Simulation summary

[B2GP-PLYP-D3(BJ)//ωB97X-D3(BJ)] gas-phase dissociative ionization e⁻ + Co(CO)2(NO)(NMe3) → Co(CO)(NO)(NMe3) + CO⁺ + 2 e⁻ (remark: not checked against measurements): 0 K thermochemical threshold energy = 15.88 eV
[CCSD(T)//ωB97X-D3(BJ)] gas-phase dissociative ionization e⁻ + S(OiPr)2 → S(OiPr) + OiPr⁺ (rearranged) + 2 e⁻ (remark: not checked against measurements): 0 K thermochemical threshold energy = 8.50 eV
[PBE0-D3(BJ)//ωB97X-D3(BJ)] gas-phase ion-pair formation e⁻ + SiF(NMe2) → SiF⁻ + NMe2⁺ (rearranged) + e⁻ (remark: not checked against measurements): 0 K thermochemical threshold energy = 8.97 eV
[r2SCAN-D4//ωB97X-D3(BJ)] electron-impact ionization of the gaseous tetrahydrofuran adduct of W(CO)4 yielding the THF cation, neutral W(CO)4 and 2 electrons, thf: tetrahydrofuran (remark: not checked against measurements): 0 K thermochemical threshold energy = 10.50 eV